Crystal, Space group, System, Method, Longest distance from Mg to its first shell of neighbours [Å], Strain normal to the (100) plane [%]
MgSiO3, Cm, +1.5% biaxial strain in the (100) plane, GGA-PBEsol, 2.364, -2.874